Task: estimate the RPBE on r2SCAN geometries result for a Mg atom occupying a Ti lattice site in TiSi₂ (titanium disilicide) in Cmcm (remark: not checked against measurements).
Answer: defect formation energy of dissolved Mg, chemical potentials fixed by bulk Mg and bulk Ti 2.77 eV

Q: What does PBEsol on r2SCAN geometries give for Ag_i in CDO (SiCOH), CH3/Si = 2/3 (charge +2, Fermi level at mid-gap, mean over cells' lowest sites) (remark: not checked against measurements; the glass is a bond-switching model)?
A: The heat of solution relative to bulk Ag is 6.19 eV and the dissolution energy with respect to a free Ag atom is 3.10 eV.

Task: estimate the PBEsol on r2SCAN geometries result for Be on Ti's site in RuTi in Pm-3m (remark: not checked against measurements; may not be converged with the cell's size).
Answer: defect formation energy of dissolved Be, chemical potentials fixed by bulk Be and bulk Ti 0.89 eV

Task: estimate the r2SCAN meta-GGA result for S bound to the Sc vacancy in Sc-Al compound ScAl in Pm3̄m (S next to 7 Sc and 3 Al, one Al atom moved from its own site to a site of Sc, including the vacancy's formation, S taken from H2S with release of H2, removed Sc referred to the pure element) (remark: not checked against measurements).
Answer: heat of solution without zero-point correction 0.51 eV and E_sol (with ZPE) 0.41 eV

Q: What does optB86b-vdW on r2SCAN geometries give for Ge on Al's site in Mo3Al in Pm-3n (rich limits set by the pure elements or spontaneous vacancies, ignoring other compounds) (remark: not checked against measurements)?
A: The solution energy of Ge under Mo-rich conditions, relative to bulk Ge is -0.69 eV and the solution energy of Ge under Al-rich conditions, relative to bulk Ge is 0.22 eV.

Task: estimate the r2SCAN meta-GGA result for Rh_i in amorphous GeSe (charge +2, Fermi level at mid-gap, mean over cells' lowest sites) (remark: not checked against measurements; a learned potential made the glass).
Answer: heat of solution relative to bulk Rh -0.48 eV and dissolution energy with respect to a free Rh atom -5.89 eV

Task: estimate the PBEsol on r2SCAN geometries result for Ru in an interstitial position in ZrSi₂ (zirconium disilicide) in Cmcm (remark: not checked against measurements).
Answer: heat of solution of Ru from bulk ruthenium -0.67 eV

Task: estimate the PBEsol on r2SCAN geometries result for Fe on Nb's site in NbN in P-6m2 (rich limits set by the pure elements or spontaneous vacancies, ignoring other compounds) (remark: not checked against measurements).
Answer: solution energy of Fe under Nb-rich conditions, relative to bulk Fe 2.83 eV and solution energy of Fe under N-rich conditions, relative to bulk Fe 0.17 eV

Task: estimate the DD-PBE0 on r2SCAN geometries result for Co_i in amorphous La₂Hf₂O₇ (charge +1, Fermi level at mid-gap, mean over cells' lowest sites) (remark: not checked against measurements; a learned potential made the glass; the glass settled further in some cells).
Answer: dissolution energy with respect to a free Co atom -2.85 eV

Q: What does RPBE on r2SCAN geometries give for an Au atom occupying a Nb lattice site in NbAl₃ (niobium trialuminide) in I4/mmm (remark: not checked against measurements)?
A: The defect formation energy of dissolved Au, chemical potentials fixed by bulk Au and bulk Nb is 1.83 eV.

Q: What does PBEsol on r2SCAN geometries give for a Co atom occupying a Zr lattice site in ZrC (zirconium carbide) in Fm3̄m (rich limits set by the pure elements or spontaneous vacancies, ignoring other compounds) (remark: not checked against measurements)?
A: The solution energy of Co under Zr-rich conditions, relative to bulk Co is 4.80 eV and the solution energy of Co under C-rich conditions, relative to bulk Co is 3.83 eV.